DFT results

r2SCAN gives Sm4Mg3Co2 (space group P2/m) (remark: 4f moments left out) a logarithmic derivative of the magnetic moment with respect to volume of 1.11 and an incompressibility K of 42.8 GPa.

r2SCAN predicts that CoFeTi4 (space group Cmmm, #65) has a logarithmic derivative of the magnetic moment with respect to volume of 3.22 and an incompressibility K of 133 GPa.

r2SCAN predicts that CeCd (space group P4/mmm) has a logarithmic derivative of the magnetic moment with respect to volume of 0.38 and an incompressibility K of 44.0 GPa.

r2SCAN predicts that Ni2Pt2Cu3 (space group C2/m) has a logarithmic derivative of the magnetic moment with respect to volume of 1.30 and an incompressibility K of 201 GPa.